We ran DFT-r2SCAN on TiAu$_{2}$Ga (Fm$\bar{3}$m) and found that its ΔH$_{f}$ is -0.33 eV atom⁻¹.
When MgLa$_{2}$InN (P4/mmm) is calculated with AM05, the ΔH$_{f}$ is -0.81 eV atom⁻¹.
When Sr$_{3}$Lu$_{4}$O$_{9}$ (R3) is calculated with SevenNet-0 (machine-learned potential), the ΔH$_{f}$ is -3.34 eV atom⁻¹.
We ran DFT-HSE06 on InSnSb (F-43m) and found that its ΔH$_{f}$ is 0.20 eV atom⁻¹.